## bare W(110), isopropoxodimethylaluminium adsorbed on a full inhibitor layer of aniline (bound by aniline → C6H6N* + ½ H2; 2.0 per nm²), less one molecule per cell,, 1.48 nm² cell, gas at 10 Pa
transition-state theory on optB88-vdW//r²SCAN+rVV10 results
remark: not checked against measurements; with estimated vibrations
log10 of the fractional coverage of physisorbed or chemisorbed intact molecules in equilibrium with the gas at 250 °C, not counting reactions: 0.0

## amorphous Si3N4 with 4.3 NH2 and 4.3 NH per nm², BCl3 adsorbed, 1.16 nm² cell, gas at 10 Pa
transition-state theory on rev-vdW-DF2//r²SCAN+rVV10 results
remark: not checked against measurements; includes a surface proton's move; one patch of a glass that a learned potential made; the slab has a lower form
log10 of the fractional coverage of physisorbed or chemisorbed intact molecules in equilibrium with the gas at 250 °C, not counting reactions: 0.0

## clean (0001) surface of ruthenium, HfCl4 adsorbed on a full inhibitor layer of butylphosphonic acid (bound by BuPO3H2 → PC4H10O3* + ½ H2; 5.7 per nm²), cell footprint 1.57 nm², gas pressure set to 10 Pa
transition-state theory on optB88-vdW//r²SCAN+rVV10 results
remark: not checked against measurements; the reference layer relaxed to a lower form; with estimated vibrations
log10 of the fractional coverage of physisorbed or chemisorbed intact molecules in equilibrium with the gas at 250 °C, not counting reactions: -6.9

## clean (110) surface of molybdenum, MoOCl4 adsorbed on a full inhibitor layer of 3-hexyne (bound by hexyne → C6H9* + ½ H2; 3.3 per nm²), less one molecule per cell,, cell footprint 1.54 nm², gas pressure set to 10 Pa
transition-state theory on optB88-vdW//r²SCAN+rVV10 results
remark: not checked against measurements; with estimated vibrations
log10 of the fractional coverage of physisorbed or chemisorbed intact molecules in equilibrium with the gas at 400 °C, not counting reactions: 0.0

## bare TiN(100), (2,4-dimethylpentadienyl)(ethylcyclopentadienyl)ruthenium adsorbed on a full inhibitor layer of butanethiol (bound by BuSH → C4H9S* + ½ H2; 5.6 per nm²), less one molecule per cell,, 1.78 nm² cell, gas at 10 Pa
transition-state theory on rev-vdW-DF2//r²SCAN+rVV10 results
remark: not checked against measurements; its electronic state is in doubt; the reference layer relaxed to a lower form; with estimated vibrations
log10 of the fractional coverage of physisorbed or chemisorbed intact molecules in equilibrium with the gas at 250 °C, not counting reactions: -10.9

## AlN(0001) slab in which three of every four top aluminum atoms carry NH2 and the fourth carries NH3, (1-ethyl-1,4-cyclohexadiene)(ethylbenzene)ruthenium adsorbed, cell footprint 1.00 nm², gas pressure set to 10 Pa
transition-state theory on rev-vdW-DF2//r²SCAN+rVV10 results
remark: not checked against measurements; crowded by its periodic images; the polar slab has an unscreened field
log10 of the fractional coverage of physisorbed or chemisorbed intact molecules in equilibrium with the gas at 250 °C, not counting reactions: -7.3

## a-SiO2 (4.1 OH/nm²), H2 adsorbed on a full inhibitor layer of HCOOH (bound by HCOOH + OH* → CHO2* + H2O; 4.1 per nm²), cell footprint 1.45 nm², gas pressure set to 10 Pa
transition-state theory on ωB97M-V//r²SCAN+rVV10 results
remark: r2SCAN+rVV10 missed its lab check on layers' densities and losses; one patch of a glass that a learned potential made; the slab has a lower form
log10 of the fractional coverage of physisorbed or chemisorbed intact molecules in equilibrium with the gas at 250 °C, not counting reactions: -7.5

## (0001) surface of wurtzite CoO bearing 5.7 bridging OH groups per square nanometre, representing cobalt native oxide, tricarbonyl(trimethylenemethane)ruthenium adsorbed, cell footprint 1.40 nm², gas pressure set to 10 Pa
transition-state theory on rev-vdW-DF2//r²SCAN+rVV10 results
remark: not checked against measurements; this method nearly closes the oxide's gap
log10 of the fractional coverage of physisorbed or chemisorbed intact molecules in equilibrium with the gas at 250 °C, not counting reactions: -9.7